Be2PAt (space group I-42d) by r2SCAN → heat of formation -0.34 eV per atom
trigonal Co<sub>3</sub>Ag<sub>2</sub>Ni<sub>3</sub> (space group P3m1) by HSE12s (remark: doubtful: the cell isn't fully relaxed) → near-Fermi-level density of states (DOS, window half-width ≈ 0.2 eV) 0.312 states/eV per atom, spin polarization near E<sub>F</sub> -27.17 %, max. atomic spin moment m<sub>s</sub> 2.511 Bohr magnetons
tetragonal CaCuTeF (space group P4/nmm), +0.75% biaxial strain parallel to (001) by vdW-DF3-opt2 → calculated band gap 1.71 eV
Pb4SSe2Te (space group Cmmm) by SevenNet-0 (machine-learned potential) → heat of formation -0.53 eV per atom
BaZrSi2O7 (space group C2) by PBEsol → G<sub>H</sub> 57.88 GPa, Young's modulus (Voigt–Reuss–Hill average) 151.0 GPa, isotropic Poisson ratio (VRH) 0.304, polycrystalline longitudinal elastic wave velocity v<sub>l</sub> 6.787 km s⁻¹, S-wave velocity of the polycrystalline material 3.599 km s⁻¹
monoclinic AgAsO<sub>3</sub> (space group C2/m) by BEEF-vdW → electron effective mass 0.23 mₑ
monoclinic Zr<sub>2</sub>Co<sub>2</sub>NiPd (space group C2/m) by HISS → volume per atom 14.4 Å3/atom
hexagonal Zr<sub>4</sub>InAl (space group P-6m2) by HSE06 (remark: doubtful: it includes the strain energy of another functional's geometry) → heat of formation -0.35 eV per atom
tetragonal BaAlGa<sub>2</sub>Si (space group I4mm) by HSE06 → calculated band gap 0.00 eV
tetragonal NiSn<sub>4</sub> (space group I4/mmm), -2.4% biaxial strain parallel to (001) by r2SCAN (remark: without LO-TO splitting) → highest-frequency Γ mode without LO–TO splitting 186 cm^-1
tetragonal CaTiPt<sub>2</sub>Al (space group I-4m2) by LDA → near-Fermi-level density of states (DOS, window half-width ≈ 0.2 eV) 0.900 states/eV per atom
tetragonal TiIrCoGe (space group I-4m2), +1% strain applied along the [001] axis by HSE06 → volume per atom 13.3 Å3/atom
trigonal BaGe<sub>2</sub> (barium digermanide) (space group P-3m1) by r2SCAN → lowest zone-center optical phonon frequency (negative if imaginary) 101.2 cm^-1
orthorhombic Zr<sub>2</sub>AuGa (space group Cmmm) by HSE06 → bulk elastic modulus 127 GPa
rhombohedral Sc<sub>4</sub>In<sub>3</sub>N<sub>7</sub> (space group R-3m) by r2SCAN → electron effective mass 0.44 mₑ
orthorhombic MgCuAl (space group Imma) by PET-OMAD-S (machine-learned potential) → bulk elastic modulus 83 GPa